DFT results

Compound & Case & Functional & Remark & Result \\
\hline
amorphous SiO$_2$ film surface with an areal OH density of 4.1/nm² & reaction C4H12NSi* + H2O → C4H13NOSi + H* at a full inhibitor layer of bis(dimethylamino)dimethylsilane (bound by SiMe2(NMe2)2 + H* → SiC4H12N* + C2H7N; 2.1 per nm²), 1.45 nm² slab cell, gas phase at 10 Pa & transition-state theory on HSE06-D3(BJ)//r²SCAN+rVV10 & r2SCAN+rVV10 missed its lab check on layers' densities and losses; one patch of a glass that a learned potential made; the loss may only thin the layer; the slab has a lower form & base-10 logarithm of the per-site net rate in s⁻¹ at 150 °C, assuming no competing reactions -12.7; base-10 logarithm of the per-site net rate in s⁻¹ at 250 °C, assuming no competing reactions -10.3; base-10 logarithm of the per-site net rate in s⁻¹ at 350 °C, assuming no competing reactions -8.7; base-10 logarithm of the per-site net rate in s⁻¹ at 450 °C, assuming no competing reactions -7.5 \\
gaseous RuCp(CO)2 & name: dicarbonyl(cyclopentadienyl)ruthenium & ωB97M-V//ωB97X-D3(BJ) & not checked against measurements & ionisation energy (vertical) 7.17 eV; adiabatic IP 6.78 eV; VEA 1.27 eV; EA_adiab 1.72 eV; vertical photodetachment energy of the anion 2.22 eV \\
I-transfer step from adsorbed SiH$_2$I$_2$ to the Mo(111) surface, SiH$_2$I$_2$* → SiH$_2$I* + I* & - & RPBE//rev-vdW-DF2 & it probably has a faster way to split; no saddle, as the path falls straight to the products; a reactant or product has no intact minimum; further bonds break past the saddle & energy barrier of the proposed pathway from the adsorbed reactant 0.05 eV; energy of the highest point on the proposed path relative to the gas-phase reactant -0.15 eV \\
4H-SiC & boron–carbon defect pair ($\mathrm{B_{C}}$–$\mathrm{C_{i}}$), 4H polytype, charge 0, spin 1/2, on the quasi-cubic site of C, about Cs symmetry, nucleus: Si with 3 C at 1.86 to 1.88 Å and 1 B at 1.90 Å, 2.56 Å from the atom with the most spin & r²SCAN on HSE06 geometries & this charge is never the stable one; the isotropic part lacks core polarization & ²⁹Si Fermi contact term -147 MHz; ²⁹Si dipolar hyperfine coupling T (A∥ = a$_{iso}$ + 2T) -12.4 MHz \\
HF + GeH(OH)(GeH$_3$)$_2$ → GeH$_4$ + GeHF(OH)(GeH$_3$) (in water) & purely implicit solvation in pure water, undissociated molecules at 1 M & DLPNO-CCSD(T)/CBS//B3LYP-D4 plus ωB97M-V/SMD solvation & checked against only a few measurements; the continuum hydrates HF too weakly & free energy of reaction ΔG$_r$ (T = 25 °C) -39.9 kJ mol⁻¹ \\
a-InGaZnO$_4$ at a low density of 5.53 g/cm³ & Zn atom (bonded to 4 O; 3.35 Å from the defect) at an O vacancy holding two H (charge +2; as one H on metal and a hydroxyl; the missing O was bonded to 1 In and 2 Ga; nearest metals Ga at 1.7 Å, In at 2.2 Å, Ga at 2.5 Å, Zn at 3.0 Å and Ga at 3.5 Å) & HSE06 on r²SCAN geometries & such values missed their lab check; a learned potential made the glass & nuclear quadrupole coupling constant C_Q of ⁶⁷Zn -11.9 MHz \\
aqueous Si(OH)$_3$-OSiH$_3$ + F⁻ reaction (Si–O cleavage, SiO$_2$ cluster model) & 1 further explicit water, etchant at 1 mol/L, associative path & LC-ωPBE-D3(BJ)/SMD//B3LYP-D4 & this method missed its lab check; the change with temperature is unreliable; with so few waters the separated reactants lie too high, so the etchant seems too reactive & lg(k/s⁻¹) per bond from Eyring theory at 80 °C and c(etchant) = 1 mol/L 5.9 \\
hydroxylated (0001) surface of wurtzite ZnO with 5.6 bridging OH groups per nm² & surface Zn atom (bonded to 4 O; 1.3 Å below the adsorbate-free surface's top heavy atom; one of 2 alike) beside intact adsorbed MeOH, 0.92 nm⁻² coverage & r²SCAN ΔSCF on r²SCAN+rVV10 geometries & the slab has an unscreened polarization field; the slab's own field lowers the top's lines by roughly 0.2 eV against the substrate's; a bond of the surface opens & XPS chemical shift of Zn 2p3/2 from the substrate component 0.29 eV; Zn 2p3/2 initial-state shift vs. the substrate line 0.13 eV \\